Calculated properties

added calcium atom in sp²-hybridized amorphous BN, charge: 0, configurational average over supercells | DD-PBE0 on r2SCAN geometries (remark: not checked against measurements; the glass is a bond-switching model; the guest binds to a flaw of the glass in some cells; a lower path may be missing) | diffusion barrier for 10 Å of travel starting at the global-minimum site 2.78 eV
Ni monomer at a close-packed step on Au(100) | transition-state theory on RPBE with r2SCAN+rVV10's prefactor (remark: the same calculation in r2SCAN+rVV10 missed its lab check on barriers; the prefactor is assumed, and may be tenfold off; only a scale, as the barrier is under 3 kT) | exchange rate per path for step descent at 250 °C 3e+11 s⁻¹ | exchange rate per path for step descent at 400 °C 5.5e+11 s⁻¹
LuSi (Cmcm), interstitial C next to a vacancy of Lu, in a hole beside the vacant site | RPBE + defect scattering theory (remark: not checked against measurements; probably only metastable against splitting into two defects) | Δρ_0,avg/c in the dilute limit 76.4 μΩ cm per at.%
gaseous Ag2(C10H19N2)2 in the saturated vapor over solid Ag2(C10H19N2)2 (C10H19N2 has SMILES CC(C)(C)N=C1CCC(C)(C)[N-]1), molecular crystal, sp. gr. P21/c, Z(primitive) = 2 | PBE0-D4//rev-vdW-DF2 (remark: the same calculation in rev-vdW-DF2 missed its lab check on differences between like compounds; melting and decomposition are ignored; this method overstates metal-organics' vapor pressures, on average over tenfold; a very soft mode may overstate the entropy and pressure) | mole fraction in the saturated vapor at a total pressure of 1 Torr 1
monoclinic HfO2 (P21/c), S_{O}–Ta_{Hf} complex, lowest formation energy configuration for each q | HSE06 (remark: not checked against measurements) | minimum eigenvalue of the elastic dipole tensor P(q = +1), electron chemical potential at the VBM (positive for a defect that expands the host) -5.5 eV | middle of the three eigenvalues of the elastic dipole P, charge state q = +1, Fermi level pinned at the VBM, P > 0 for expansion 2.3 eV | largest principal value of the elastic dipole tensor in charge state +1 with the Fermi level at the VBM (positive for lattice expansion) 18.1 eV
O_i near the a-Al2O3/a-In3GaZn2O8 interface, 1.5 Å from interface 2 in a-Al2O3, bonded to 2 O for q = +2 and to 2 Al + 1 Ga for q = -2 | TASK (remark: one site in one model; shallow levels aren't counted; the defect moves or rebonds away from this site; its depth differs with its charge) | stable charge state at the a-In3GaZn2O8 VBM 1 e | most stable charge state when E_F lies at the CBM of a-In3GaZn2O8 -2 e
Pd2Si (P-62m), interstitial Nb | r2SCAN (remark: not checked against measurements; a lower, disordered structure isn't counted) | solution energy of Nb relative to bulk Nb 1.35 eV
Si (Fd-3m), Cd replacing Si at a full screw dislocation, Burgers vector 1/2⟨110⟩, line along ⟨110⟩, core structure: glide set, reconstructed with a double period, one defect per 15.4 Å of line | r2SCAN (remark: this method missed its lab check) | dislocation binding energy with the Fermi level at the middle of the band gap, positive if attractive, defect charge -1 in the bulk and 0 at the dislocation core 1.30 eV | segregation energy to the dislocation for charge state 0, sign chosen so that positive means attraction 1.38 eV | segregation energy to the dislocation for charge state -1, sign chosen so that positive means attraction 1.13 eV
OH-terminated 4H-SiC(0001), one OH per outermost Si atom, ordered monolayer of the aminosilane C10H17NSi (O-H* + R-SiMe2(NMe2) → O-SiMe2R* + HNMe2, R = phenyl), areal density 3.05 nm⁻², 2-molecule supercell | optB88-vdW on rev-vdW-DF2 geometries (remark: not checked against measurements; on the hexagonally stacked one of this polytype's two terraces) | reaction energy per molecule relative to the uncoated surface and gas-phase molecules (negative = favorable) -0.27 eV
tetragonal HfO2:Si,Ce (P42/nmc, 3.12% Si and 3.12% Ce relative to all cations), fully relaxed Hf30SiCeO64 supercell, one special quasi-random structure | PBEsol (remark: the same calculation in r2SCAN+rVV10 missed its lab check; the tetragonal cell is distorted, and is tetragonal only on average) | energy above the polar orthorhombic phase (Pca2_1) 7.9 meV per formula unit
the reaction ZrF4* + AlCl3* → AlCl3F* + ZrF3* on Al-terminated D023-ZrAl3(110) | rev-vdW-DF2 | zirconium-fluorine distance in the activated complex (bond being broken) 2.94 Å | d(F–Al) at the transition state for the incipient bond 2.07 Å | absolute value of the transition-state imaginary frequency, frozen slab 101 cm⁻¹ | net Bader charge of the adsorbate at the transition state -2.47 e | ZPE correction to E_a,fwd -0.02 eV
O_i near the a-HfO2/a-In2O3 interface, at a depth of 3.0 Å in amorphous HfO2 from interface 2, bonded to 3 Hf + 1 O for q = 0 and to 3 Hf for q = -2 | HSE06 (remark: one site in one model; this method missed its lab check; includes rebonding) | 1D configuration coordinate offset ΔQ, charge states 0/-2 16.7 amu^½ Å